Calculated properties

When Ag3 Ni2 Y3 [P$\bar{6}$2m, hexagonal] (+2% biaxial strain in (0001), no Poisson relaxation) is calculated with PET-OMAD-S (machine-learned potential), the energy relative to the unstrained cell is 8.657 meV/atom and the mean in-plane stress, positive in tension is 3.375 GPa. When tetragonal platinum(II) sulfide (+1.5% equibiaxial strain in (001)) is calculated with PET-OMAD-S (machine-learned potential), the lowest optical phonon at the zone centre (negative if imaginary) is 103.6 cm⁻¹.